Task: estimate the r²SCAN result for TaZn3 [Pm-3m].
Answer: ħω_p (intraband, unscreened) 4.84 eV, first (lowest) plasmon energy 15.50 eV, solar absorptance α_s (opaque) 51 %, luminous transmittance of a 10 nm thick film 36 % and absorptive part ε_2 of the interband dielectric function averaged from 800 to 2500 nm 18